We ran HSE on monoclinic RuNb2Ta2 (C2/m, monoclinic) (remark: doubtful: it includes the strain energy of another functional's geometry) and found that its mixing enthalpy with respect to R-3m Nb4Ru and R-3m Ta4Ru is -56.94 meV per atom.